Computed values

crystal; symmetry; system; functional; remark; Sc local moment for q = +2 (PAW sphere) [Bohr magnetons]
zirconium silicate (ZrSiO4); I41/amd; Sc-for-Si substitution (Sc_{Si}); DFT (r2SCAN); "the spin is unsure; this charge state isn't settled"; -0.01